Crystal  Space group  System  Theory  Elastic Debye temperature [K]
IrRh$_2$Al$_4$  Cmmm  -  GGA-PBEsol  440.1
Ti$_2$GaC  R3m  -  GGA-PBEsol  622.9
YLiSTe  R-3m  -  HSE12  252.6
Li$_2$CdI$_4$  Cmmm  -  GGA-PBEsol  159.0
Li2RaSiS4  I-42m  -  GGA-PBEsol  279.2
LaYO$_2$H$_2$  P-4m2  1 + 1 superlattice  HSE  498.0
calcium metaniobate  C2/m  -  PET-OMat-S+D3(BJ) (machine-learned potential)  462.4
ordered Ba$_{0.5}$Sr$_{0.5}$Cu$_2$  Immm  -  GGA-PBEsol  233.7
Sr$_2$MgBN$_3$  P4/mmm  -  GGA-PBEsol  339.0
strontium zinc oxide  P3$_1$21  -  BEEF-vdW  318.8
RuCu$_5$  Cmmm  -  GGA-PBEsol  351.9
NaLiCd$_3$O$_4$  Cm  -  GGA-PBEsol  249.5
In6PAs5  C222  -  PET-OMAD-S (machine-learned potential)  241.3
ScAlPAs  P3m1  -  GGA-PBEsol  247.4
Cd5HgZn2S8  P3m1  -  GGA-PBEsol  226.9
TaRu$_5$  Cmmm  -  HSE12s  473.8
La$_2$PtAuZn$_4$  Amm2  -  GGA-PBEsol  217.4
YZrP$_2$  P4/mmm  -  GGA-PBEsol  466.3
BaCu$_2$  P6/mmm  -  GGA-PBEsol  211.9
RbNaSe  P4/nmm  -  GGA-PBEsol  192.5
Sc$_2$AgAl  P4/mmm  -  GGA-PBEsol  346.2
Na$_4$AuIBrCl  P2/m  -  SevenNet-l3i5 (machine-learned potential)  162.4
AgZnIn  F-43m  -  GGA-PBEsol  134.8
Ba$_2$PdCu  R3m  -  GGA-PBEsol  121.1